Ba<sub>2</sub>Zn (I4/mmm, No. 139); rev-vdW-DF2; E<sub>f</sub> -0.18 eV atom⁻¹
As<sub>16</sub>S<sub>17</sub> (P1, No. 1); r2SCAN+rVV10; E<sub>f</sub> -0.14 eV atom⁻¹
rocksalt scandium bismuthide; r2SCAN+rVV10; E<sub>f</sub> -0.86 eV atom⁻¹
Ca<sub>2</sub>Pb<sub>3</sub>Bi<sub>3</sub> (Pmmm, No. 47); r2SCAN; E<sub>f</sub> -0.41 eV atom⁻¹
NaBeSb (P6<sub>3</sub>/mmc, No. 194); r2SCAN+rVV10; E<sub>f</sub> -0.29 eV atom⁻¹
Ta3Se2 (I4/mmm); optB86b-vdW; E<sub>f</sub> -0.51 eV atom⁻¹
YPt2Au3 (P-62m); r2SCAN; E<sub>f</sub> -0.54 eV atom⁻¹
Mn<sub>2</sub>Ni (Immm, No. 71); r2SCAN; E<sub>f</sub> -0.20 eV atom⁻¹
Cs<sub>3</sub>Bi<sub>4</sub> (Immm, No. 71); r2SCAN+rVV10; E<sub>f</sub> -0.43 eV atom⁻¹
divanadium nitride (Pnnm, No. 58); r2SCAN; E<sub>f</sub> -1.08 eV atom⁻¹; vs experiment: V2N (P-31m): formation enthalpy = -264.5 kJ/mol (298 K)
m = 4 monophosphate tungsten bronze W<sub>2</sub>O<sub>4</sub>(PO<sub>4</sub>); r2SCAN; E<sub>f</sub> -2.34 eV atom⁻¹
TbAu2TlAs2 (P6_3/mmc, No. 194); r2SCAN; E<sub>f</sub> -0.60 eV atom⁻¹
Ag<sub>2</sub>PbSeS<sub>2</sub> (Cmc2<sub>1</sub>, No. 36); HSE06+D3; E<sub>f</sub> -0.09 eV atom⁻¹
ilmenite cadmium metastannate (R-3, No. 148); HSE06; E<sub>f</sub> -1.46 eV atom⁻¹
monoclinic bismuth titanate; r2SCANh; E<sub>f</sub> -2.29 eV atom⁻¹
Nb<sub>2</sub>WSi<sub>2</sub> (P4/mbm, No. 127); r2SCAN; E<sub>f</sub> -0.53 eV atom⁻¹
NbS3-I (P-1), no spin; r2SCAN+rVV10; E<sub>f</sub> -0.95 eV atom⁻¹
Pr<sub>2</sub>PdAs<sub>2</sub> (P6<sub>3</sub>/mmc, No. 194); r2SCAN; E<sub>f</sub> -1.51 eV atom⁻¹
θ-dinickel silicide; r2SCAN; E<sub>f</sub> -0.47 eV atom⁻¹; vs experiment: Ni2Si (anti-PbCl2 type, low-temperature form, Pnma): formation enthalpy = -132 kJ/mol (298 K)
GdYCo4B4 (P4/mmm, No. 123); r2SCAN; E<sub>f</sub> -0.51 eV atom⁻¹
GaSnSb (I4mm, No. 107); r2SCAN+rVV10; E<sub>f</sub> 0.20 eV atom⁻¹
Y<sub>3</sub>Pd<sub>2</sub>Au<sub>3</sub> (P4/mmm, No. 123); r2SCAN+rVV10; E<sub>f</sub> -0.89 eV atom⁻¹
Ag<sub>2</sub>Hg<sub>3</sub>CdGa<sub>2</sub>S<sub>8</sub> (P1, No. 1); HSE06; E<sub>f</sub> -0.51 eV atom⁻¹
BaPd<sub>2</sub>Ge (Pmmn, No. 59); r2SCAN+rVV10; E<sub>f</sub> -0.70 eV atom⁻¹